Computed values

According to GGA-PBE, TaNbN2 [Pmm2] (+1% biaxial strain in the (010) plane) has a longest distance from Nb to its first shell of neighbours of 2.277 Å and a strain normal to the (010) plane of -0.553 %. According to GGA-PBE, Li₂TaNbO₆ [C2, No. 5] (uniaxial strain ε = +0.5% along [010]) has a longest distance from Nb to its first shell of neighbours of 2.075 Å and a mean transverse strain of -0.034 %.